Computed values

MgCuSe2 (P3m1), +4.5% shear strain between [11-20] and [0001] | DFT-PBE | nearest-neighbor distance averaged over all atoms 2.461 Å | min. Se–1NN distance 2.436 Å | distance from Se to its farthest first-shell neighbor 2.625 Å
AuPdSnBi (P3m1), on the lattice of AuCuSnBi | DFT-PBEsol | nearest-neighbor distance averaged over all atoms 2.700 Å | ⟨d⟩ from the Pd site to its 8 NNs 2.758 Å
Sc3InN4 (#187), under +0.75% shear between [11-20] and [0001] | DFT-PBE | nearest-neighbor distance averaged over all atoms 2.162 Å | min. N–1NN distance 2.162 Å | distance from N to its farthest first-shell neighbor 2.406 Å
AlIn2GaO6 (R3), on the lattice of ScIn2GaO6 | DFT-PBEsol | nearest-neighbor distance averaged over all atoms 2.023 Å | ⟨d⟩ from the Al site to its 6 NNs 1.995 Å
RbAu3S2 (C2/m), -2.25% uniaxial strain along [010], other dimensions held | DFT-r2SCAN | nearest-neighbor distance averaged over all atoms 2.472 Å | min. S–1NN distance 2.296 Å | distance from S to its farthest first-shell neighbor 2.318 Å
InScS3, sheet, on the lattice of BiScS3 | PBE+D3(BJ) | nearest-neighbor distance averaged over all atoms 2.517 Å | vertical height h between the lowest and highest atoms 6.301 Å | ⟨d⟩ from the In site to its 3 NNs 2.585 Å
MnFe2Pd4Pt5 (Pmm2), on the lattice of MnFe2Pd4Ni5 | DFT-PBEsol | nearest-neighbor distance averaged over all atoms 2.572 Å | ⟨d⟩ from the Pt site to its 12 NNs 2.594 Å
ReWSe4, free-standing 2D crystal, under an in-plane biaxial strain of +1.2% | DFT-r2SCAN | nearest-neighbor distance averaged over all atoms 2.526 Å | vertical height h between the lowest and highest atoms 3.670 Å | min. Re–1NN distance 2.503 Å | distance from Re to its farthest first-shell neighbor 2.819 Å
Sn4SeS3 (#221), lattice fixed to that of Cd4SeS3 | DFT-PBEsol | nearest-neighbor distance averaged over all atoms 2.725 Å | ⟨d⟩ from the Sn site to its 6 NNs 2.725 Å
NbTaLi2O6 (#146), uniaxially strained by -2.25% along [0001], zero transverse strain | DFT-PBEsol | nearest-neighbor distance averaged over all atoms 1.926 Å | min. Nb–1NN distance 1.898 Å | distance from Nb to its farthest first-shell neighbor 2.065 Å
powellite (MoCaO4), -1.5% equibiaxial strain in (001), other strain components zero | DFT-r2SCAN | nearest-neighbor distance averaged over all atoms 1.880 Å | min. O–1NN distance 1.773 Å | distance from O to its farthest first-shell neighbor 1.773 Å
TaNbMoP3 (Amm2), +2% uniaxial strain along [100], other dimensions held | DFT-r2SCAN | nearest-neighbor distance averaged over all atoms 2.513 Å | min. Nb–1NN distance 2.544 Å | distance from Nb to its farthest first-shell neighbor 2.556 Å
GeSSe, free-standing 2D crystal, lattice fixed to that of HfSSe | DFT (LDA) | nearest-neighbor distance averaged over all atoms 2.469 Å | vertical height h between the lowest and highest atoms 2.938 Å | ⟨d⟩ from the Ge site to its 6 NNs 2.514 Å
kappa-Co3AlC (Pm-3m), +4.5% shear strain between [110] and [001] | DFT-PBEsol | nearest-neighbor distance averaged over all atoms 1.984 Å | min. C–1NN distance 1.840 Å | distance from C to its farthest first-shell neighbor 1.840 Å
GeZn2O3 (#8), lattice fixed to that of CdZn2O3 | DFT-PBEsol | nearest-neighbor distance averaged over all atoms 1.958 Å | ⟨d⟩ from the Ge site to its 4 NNs 2.251 Å
Mo6RuNi (Pm-3), -4.5% uniaxial strain along [001], other dimensions held | DFT-PBEsol | nearest-neighbor distance averaged over all atoms 2.457 Å | min. Mo–1NN distance 2.325 Å | distance from Mo to its farthest first-shell neighbor 2.974 Å